First-principles data

| compound | space group | functional | result |
|---|---|---|---|
| monoclinic Al₂Ge₂O₇ | C2/c, No. 15 | r2SCAN | aluminum electric field gradient (V_zz) -2.13 ×10²¹ V/m²; quadrupole asymmetry parameter for aluminum 0.35; Al quadrupolar coupling constant C_Q (absolute value) 7.56 MHz; position of the highest-frequency peak in the aluminum NQR spectrum 2.22 MHz; germanium electric field gradient (V_zz) -5.41 ×10²¹ V/m²; quadrupole asymmetry parameter for germanium 0.23 |
| tetragonal Sc₂Ru₅GeB₂ | P4/mbm, No. 127 | r2SCAN | scandium electric field gradient (V_zz) -2.90 ×10²¹ V/m²; quadrupole asymmetry parameter for scandium 0.61; Sc quadrupolar coupling constant C_Q (absolute value) 15.4 MHz; position of the highest-frequency peak in the scandium NQR spectrum 3.18 MHz; germanium electric field gradient (V_zz) 7.74 ×10²¹ V/m²; quadrupole asymmetry parameter for germanium 0.00 |
| tetragonal Ba₈Bi₅F | I-4, No. 82 | r2SCAN+rVV10 | fluorine electric field gradient (V_zz) -0.93 ×10²¹ V/m²; quadrupole asymmetry parameter for fluorine 0.00 |
| CoAs | P63/mmc | r2SCAN | cobalt electric field gradient (V_zz) -0.09 ×10²¹ V/m²; quadrupole asymmetry parameter for cobalt 0.09; Co quadrupolar coupling constant C_Q (absolute value) 0.921 MHz; position of the highest-frequency peak in the cobalt NQR spectrum 0.197 MHz; arsenic electric field gradient (V_zz) 6.24 ×10²¹ V/m²; quadrupole asymmetry parameter for arsenic 0.01 |
| Ni(NH3)4(SCN)2 | C2/m | r2SCAN+rVV10 | sulfur electric field gradient (V_zz) 22.0 ×10²¹ V/m²; quadrupole asymmetry parameter for sulfur 0.04; S quadrupolar coupling constant C_Q (absolute value) 36.9 MHz; position of the highest-frequency peak in the sulfur NQR spectrum 18.5 MHz |
| Li2MoCl6 | R-3 | r2SCAN+U+rVV10 | lithium electric field gradient (V_zz) -0.011 ×10²¹ V/m²; quadrupole asymmetry parameter for lithium 0.00; Li quadrupolar coupling constant C_Q (absolute value) 0.011 MHz; position of the highest-frequency peak in the lithium NQR spectrum 0.005 MHz; molybdenum electric field gradient (V_zz) 16.2 ×10²¹ V/m²; quadrupole asymmetry parameter for molybdenum 0.00 |
| PdAu2Sn2 | C2/c | r2SCAN | palladium electric field gradient (V_zz) 3.50 ×10²¹ V/m²; quadrupole asymmetry parameter for palladium 0.55; Pd quadrupolar coupling constant C_Q (absolute value) 55.9 MHz; position of the highest-frequency peak in the palladium NQR spectrum 15.9 MHz; tin electric field gradient (V_zz) 9.41 ×10²¹ V/m²; quadrupole asymmetry parameter for tin 0.57 |
| YbCo2Ge2 | I4/mmm | r2SCAN | cobalt electric field gradient (V_zz) -2.74 ×10²¹ V/m²; quadrupole asymmetry parameter for cobalt 0.00; Co quadrupolar coupling constant C_Q (absolute value) 27.8 MHz; position of the highest-frequency peak in the cobalt NQR spectrum 5.97 MHz; germanium electric field gradient (V_zz) 7.26 ×10²¹ V/m²; quadrupole asymmetry parameter for germanium 0.00 |